DFT results

r²SCAN run on Fr2GeF6 (space group P-3m1) finished: energy offset between the first and second valence bands = 0.00 eV
r2SCAN+rVV10 run on K2HfSe3 (space group Cmcm) finished: energy offset between the first and second valence bands = 0.19 eV
r²SCAN run on Sn3BrF5 (space group P2_1/c) finished: energy offset between the first and second valence bands = 0.00 eV
r²SCAN run on cubic double perovskite BiBa2SbO6 finished: energy offset between the first and second valence bands = 1.23 eV
r2SCAN+rVV10 run on AcLaRb2Se4 (space group P2/m) finished: energy offset between the first and second valence bands = 0.00 eV
r²SCAN run on ZnAlF5·2H2O (space group Imma) finished: energy offset between the first and second valence bands = 0.00 eV
r2SCAN+rVV10 run on CsTl4Br5 (space group Immm) finished: energy offset between the first and second valence bands = 0.22 eV
r2SCAN+rVV10 run on C16H11BrN2O3 (space group P-1) finished: energy offset between the first and second valence bands = 0.14 eV
r2SCAN+rVV10 run on Sn2HgI4 (space group R-3m) finished: energy offset between the first and second valence bands = 0.62 eV
r2SCAN+rVV10 run on C6H11Cl13N2Zn6 (space group C2) finished: energy offset between the first and second valence bands = 0.01 eV
r²SCAN run on Li4CaB2O6 (space group Pnnm) finished: energy offset between the first and second valence bands = 0.00 eV
r2SCAN+rVV10 run on Mg5O6H2 (space group P-3m1) finished: energy offset between the first and second valence bands = 0.00 eV
r2SCAN+rVV10 run on Ga2S3 (space group I4_1md) finished: energy offset between the first and second valence bands = 0.00 eV
r2SCAN+rVV10 run on ordered Cs2.5Li0.5As (space group P6_3/mmc) finished: energy offset between the first and second valence bands = 0.00 eV
r2SCAN+rVV10 run on C20H16ClNO (space group P-1) finished: energy offset between the first and second valence bands = 0.00 eV
r²SCAN run on Na2PtSe2 (space group Cmc21) finished: energy offset between the first and second valence bands = 0.04 eV
r2SCAN+rVV10 run on ZnAl2Te2Se2 (space group P1) finished: energy offset between the first and second valence bands = 0.13 eV
r²SCAN run on AgYF4 (space group I4_1/amd) finished: energy offset between the first and second valence bands = 0.00 eV
r²SCAN run on UNa2Te2O10 (space group C2/m) finished: energy offset between the first and second valence bands = 0.00 eV
r2SCAN+rVV10 run on C10H10N4S (space group P-1) finished: energy offset between the first and second valence bands = 0.13 eV
r2SCAN+rVV10 run on SnTlLiBr6 (space group P-31c) finished: energy offset between the first and second valence bands = 0.50 eV
r²SCAN run on CuCsF4 (space group I4/mcm) finished: energy offset between the first and second valence bands = 0.00 eV
r²SCAN run on Ga2SrGe2O8 (space group P2_1/c) finished: energy offset between the first and second valence bands = 0.00 eV
r²SCAN run on Sr4GeN4 (space group C2/c) finished: energy offset between the first and second valence bands = 0.14 eV